Calculated properties

GFN1-xTB (tight binding) gives Ag₂CdBr₂I₂ [P1] a calculated direct band gap of 2.891 eV.
vdW-DF-cx predicts that Ti2Cl3Br3 [Amm2] (+3% biaxial strain in the (010) plane) has a calculated direct band gap of 0.182 eV.
MGGAC predicts that InGaZnO₄ [R3m] (applied [112̄0]–[11̄00] shear of +1.5%) has a calculated direct band gap of 1.945 eV. Experimentally, unstrained InGaZnO4 (R-3m) has a band gap of 3.5 eV (single crystal).
HISS predicts that K₃Ag₃SbAs [R3m] (at p = 1.5 GPa) has a calculated direct band gap of 1.864 eV and a median energy of optical transitions of 3.805 eV.
DFT (PBEsol) predicts that alpha-Zn2V2O7 [C2/c] (at 1.5 GPa) has a calculated direct band gap of 2.449 eV.
HSE06+D3(BJ) predicts that C₆H₂F₄ [P2₁/c] (at p = 6 GPa) has a calculated direct band gap of 5.251 eV.
HSE12s gives SrY2Se4 [P2/m] a calculated direct band gap of 2.111 eV.
TPSS predicts that Sc₃Ga₂Al₃P₈ [Cmm2] (biaxially strained by +0.8% in the (001) plane) has a calculated direct band gap of 1.016 eV.